low-density a-InGaZnO4 model with ρ = 5.24 g·cm⁻³, O atom (bonded to 1 Ga and 3 Zn at 1.88 to 2.04 Å), quenched sample no. 1, free of defects
functional: LAK on r²SCAN geometries
remark: such values missed their lab check; a learned potential made the glass; the sign means little, as η is near 1
¹⁷O C_Q: 1.89 MHz